In8As7P (F-43m), In 3d core level, reference: indium, in space group 139
functional: DFT (r2SCAN)
VBM-referenced binding energy (BE): 443.93 eV
core-level binding energy shift: 0.03 eV
initial-state BE shift: -0.50 eV
final-state screening contribution to the chemical shift: 0.53 eV

mullite-type Bi<sub>2</sub>Ga<sub>4</sub>O<sub>9</sub>, inner-shell 1s electrons of O atoms, reference: IrO2, in space group 136
functional: DFT (r2SCAN)
VBM-referenced binding energy (BE): 528.22 eV
core-level binding energy shift: -1.78 eV
initial-state BE shift: -3.30 eV
final-state screening contribution to the chemical shift: 1.52 eV

AgHg<sub>2</sub>AlSe<sub>4</sub> (I-42m), inner-shell 4f electrons of Hg atoms, reference: mercury, in space group 166
functional: DFT (r2SCAN)
VBM-referenced binding energy (BE): 99.51 eV
core-level binding energy shift: -0.39 eV
initial-state BE shift: -0.98 eV
final-state screening contribution to the chemical shift: 0.58 eV

Sr2ScAlS5 (Cmc21), Sr 3d5/2 core level
functional: hybrid DFT (HSE06)
VBM-referenced binding energy (BE): 130.90 eV

stannite-type Cu<sub>2</sub>CdGeTe<sub>4</sub>, inner-shell 3d electrons of Cd atoms, reference: cadmium, in space group 194
functional: DFT (r2SCAN)
VBM-referenced binding energy (BE): 405.24 eV
core-level binding energy shift: 0.04 eV
initial-state BE shift: -0.54 eV
final-state screening contribution to the chemical shift: 0.58 eV

high-temperature barium germanate, inner-shell 1s electrons of O atoms
functional: hybrid DFT (HSE06)
VBM-referenced binding energy (BE): 526.72 eV

MgVO<sub>3</sub> (Cmcm), inner-shell 2p3/2 electrons of V atoms
functional: hybrid DFT (HSE06)
VBM-referenced binding energy (BE): 513.77 eV

barium magnesium disilicate (Ba<sub>2</sub>MgSi<sub>2</sub>O<sub>7</sub>) (P-42<sub>1</sub>m), inner-shell 1s electrons of O atoms
functional: hybrid DFT (HSE06)
VBM-referenced binding energy (BE): 526.87 eV

MgTi2O4 (I41/a), Mg 2p3/2 core level
functional: r²SCAN+U
VBM-referenced binding energy (BE): 51.84 eV

zinc(II) oxide (ZnO), inner-shell 2p3/2 electrons of Zn atoms
functional: hybrid DFT (HSE06)
VBM-referenced binding energy (BE): 1016.52 eV

keatite (silicon dioxide), inner-shell 1s electrons of O atoms
functional: hybrid DFT (HSE06)
VBM-referenced binding energy (BE): 527.93 eV

gadolinium pyrosilicate (Gd<sub>2</sub>Si<sub>2</sub>O<sub>7</sub>) (Pnma), inner-shell 1s electrons of O atoms
functional: hybrid DFT (HSE06)
VBM-referenced binding energy (BE): 527.07 eV

Hf<sub>3</sub>GeO<sub>8</sub> (I-42m), inner-shell 1s electrons of O atoms
functional: hybrid DFT (HSE06)
VBM-referenced binding energy (BE): 526.80 eV

c-zirconium(IV) nitride (I-43d), inner-shell 1s electrons of N atoms
functional: hybrid DFT (HSE06)
VBM-referenced binding energy (BE): 394.55 eV

AgCu<sub>2</sub>PS<sub>4</sub> (Pmn2<sub>1</sub>), inner-shell 3d5/2 electrons of Ag atoms
functional: hybrid DFT (HSE06)
VBM-referenced binding energy (BE): 365.39 eV

CaV<sub>4</sub>O<sub>9</sub> (P4/n), inner-shell 2p electrons of Ca atoms, reference: calcium, in space group 225
functional: DFT (r2SCAN)
VBM-referenced binding energy (BE): 346.06 eV
core-level binding energy shift: -0.14 eV
initial-state BE shift: -2.81 eV
final-state screening contribution to the chemical shift: 2.67 eV